Calculated properties

Compound; Symmetry; Theory; out-of-plane (c-axis) ρλ product [10⁻¹⁶ Ω m²]
CaLa; P4/mmm; DFT-PBE; 18.49
ZrAl; P4/mmm; DFT-PBEsol; 12.65